Computed values

Calculations on orthorhombic In3PAsSb(1 0 0) (space group Imm2) (slab thickness = 8.7 Å) with DFT-PBEsol yield an ionization energy of 4.70 eV.
With SCAN, we obtain for the (001) surface of ZrPtSi (space group Pnma) (18.8 Å film) a work function of 3.96 eV.
With DFT-PBE, we obtain for tetragonal VHfO4(1 1 0) (space group I41md) (slab thickness = 4.7 Å) an electron affinity χ of 4.61 eV.
With HSE06@PBE, we obtain for rhombohedral Al2PAs (space group R3m) a calculated largest energy gap near the Fermi level of 2.046 eV and a calculated E_gap (HOMO-LUMO) of 2.046 eV.